rev-vdW-DF2 gives the band of the symmetric N-H stretch of NH2 bonded to Hf (one mode per cell) at the reacting site after the step O-HfI3* + NH3 → O-HfI2(NH2)* + HI (earlier: HfI4 binds at O-H and loses I as HI) on (101)-oriented alpha-cristobalite SiO₂ with 4.9 Q3 Si-OH surface sites per nm² (supercell cross-section 1.6 nm²) (remark: such values missed their lab check in r2SCAN+rVV10; the product may have lower forms) a harmonic wavenumber of 3372 cm-1.